r²SCAN gives tetragonal Cu5ZnAl2 [No. 139] an avg. Bader charge (Cu) of -0.65 e, an avg. Bader charge (Zn) of 0.15 e and an avg. Bader charge (Al) of 1.55 e. r²SCAN predicts that monoclinic sodium zinc orthophosphate (NaZnPO4) [No. 14] has an avg. Bader charge (Na) of 0.90 e, an avg. Bader charge (Zn) of 1.40 e, an avg. Bader charge (P) of 3.87 e and an avg. Bader charge (O) of -1.54 e. r²SCAN predicts that tetragonal Y2Rh5B2Sb [No. 127] has an avg. Bader charge (Y) of 1.72 e, an avg. Bader charge (Rh) of -0.62 e, an avg. Bader charge (B) of -0.23 e and an avg. Bader charge (Sb) of 0.13 e. r²SCAN gives orthorhombic LiCuPuSe3 [No. 63] an avg. Bader charge (Li) of 0.92 e, an avg. Bader charge (Cu) of 0.31 e, an avg. Bader charge (Pu) of 1.77 e and an avg. Bader charge (Se) of -1.00 e. r²SCAN predicts that orthorhombic Y4CuSn8 [No. 25] has an avg. Bader charge (Y) of 1.58 e, an avg. Bader charge (Cu) of -0.51 e and an avg. Bader charge (Sn) of -0.73 e. r²SCAN predicts that tetragonal Ta4FeGa [No. 124] has an avg. Bader charge (Ta) of 0.61 e, an avg. Bader charge (Fe) of -1.30 e and an avg. Bader charge (Ga) of -1.13 e. r²SCAN predicts that MgZr3Ru2 [P4/mmm] has an avg. Bader charge (Mg) of 1.35 e, an avg. Bader charge (Zr) of 1.07 e and an avg. Bader charge (Ru) of -1.81 e. r²SCAN gives tetragonal potassium aluminium tetrafluoride (KAlF4) [No. 127] an avg. Bader charge (K) of 0.91 e, an avg. Bader charge (Al) of 2.65 e and an avg. Bader charge (F) of -0.89 e. r2SCAN+U gives rhombohedral Sr2MnPdO6 [No. 166] an avg. Bader charge (Sr) of 1.66 e, an avg. Bader charge (Mn) of 1.98 e, an avg. Bader charge (Pd) of 1.46 e and an avg. Bader charge (O) of -1.13 e. r²SCAN gives Ca3Ga [P42/n] an avg. Bader charge (Ca) of 1.05 e and an avg. Bader charge (Ga) of -3.15 e. r2SCAN+rVV10 gives orthorhombic Cs3In2Sb3 [No. 63] an avg. Bader charge (Cs) of 0.69 e, an avg. Bader charge (In) of 0.36 e and an avg. Bader charge (Sb) of -0.93 e. r²SCAN gives orthorhombic V6WCr [No. 65] an avg. Bader charge (V) of 0.30 e, an avg. Bader charge (W) of -1.38 e and an avg. Bader charge (Cr) of -0.44 e.